Computed values

α-cristobalite SiO2(101) surface with 4.9 OCH3 groups per nm², etch step (*O)3Si(OCH3) + H2O(g) → (*O)3Si(OH) + CH3OH(g) (H2O replacing OCH3), simulation box with 1.63 nm² in-plane area
functional: r2SCAN+rVV10
product Si-O bond length (new bond): 1.62 Å

β-Si3N4(10-10) slab capped with 4.5 NH2/nm² and 4.5 NH/nm², etch step (*N)2SiF2 + H2O(g) → (*N)SiF2(OH) + *NH (H2O breaking the Si-N back bond; once the site has reacted with 1 HF), simulation box with 1.32 nm² in-plane area
functional: r2SCAN+rVV10
product Si-O bond length (new bond): 1.62 Å
product N-H bond length (new bond): 1.01 Å

chlorinated α-Al2O3(0001) with terminal Cl at 5.1 nm⁻² and bridging OH at 5.1 nm⁻², reaction O-H* + SiH(NMe2)3 → O-SiH(NMe2)2* + HNMe2 (first ligand exchange), slab model with a 1.37 nm² lateral cell
functional: r2SCAN+rVV10
bond distance of the new Si-O bond in the product state: 1.68 Å

Si(111), with one Cl on each top Si atom, etch step (*Si)3SiCl + H2O(g) → (*Si)3Si(OH) + HCl(g) (H2O replacing Cl), 1.15 nm² cell
functional: r2SCAN+rVV10
product Si-O bond length (new bond): 1.64 Å